Computed values

HSE06 ΔSCF on r2SCAN+rVV10 geometries run on bare Si(100) p(2×2) surface with tilted dimers, Si atom (in Cl5Si2; bonded to 2 Cl and Si, and to Si of the surface) of reacted Si2Cl6 (split into Cl5Si2 (on Si) and Cl (on Si)), adsorbed at an areal density of 0.85/nm² (remark: its lab check passed, but had no case like this; other products may be lower) finished: Si 2p3/2 core-level binding energy (CLBE, from the surface's pre-adsorption vacuum level, aligned to one measured peak) = 106.83 eV, XPS chemical shift of Si 2p3/2 from the substrate component = 2.53 eV
HSE06 ΔSCF on r2SCAN+rVV10 geometries run on a-SiO₂ (4.1 OH/nm²), Si atom (in ClHSi; bonded to H and Cl, and to 2 O of the surface) of the adsorbed product of the step O-H* + O-SiHCl2* → (O)2SiHCl* + HCl (earlier: SiHCl3 binds at O-H and loses Cl as HCl), adsorbed at an areal density of 0.69/nm² (remark: its lab check passed, but had no case like this; one small patch, and a learned potential made the glass; the surface is metastable, as it has a lower form; the product may have lower forms) finished: Si 2p3/2 core-level binding energy (CLBE, from the surface's pre-adsorption vacuum level, aligned to one measured peak) = 108.79 eV, XPS chemical shift of Si 2p3/2 from the substrate component = -0.12 eV